| Formula | Method | Closest atomic contact across the interface [Å] | Interface dipole Δ [eV] |
|---|---|---|---|
| Li2CeP2 (10-11) covered by tetragonal YSi2 (101) | r2SCAN+rVV10 | 2.26 | 0.00 |